With QSGW with the vertex, we obtain for RbAuTe in #51 a vertex-corrected QSGW band gap of 2.34 eV and a vertex-corrected QSGW direct band gap of 2.37 eV.